When O* on Mo(110) with 2.9 pre-adsorbed (CH3)3CN* per nm² (1.75 nm² cell) is calculated with RPBE//rev-vdW-DF2 (remark: the same calculation in rev-vdW-DF2 missed its lab check on clean surfaces; the clean surface's cell may differ in width), the adsorption energy difference from the bare surface (positive if weaker) is 0.02 eV.
When atomic H adsorbed on Ru(0001) precovered with 1.9 dmbd per nm² (1.59 nm² cell, dmbd: 2,3-dimethylbutadiene) is calculated with r2SCAN+rVV10//rev-vdW-DF2 (remark: the same calculation in rev-vdW-DF2 missed its lab check on clean surfaces; the clean surface's cell may differ in width), the adsorption energy difference from the bare surface (positive if weaker) is -0.01 eV.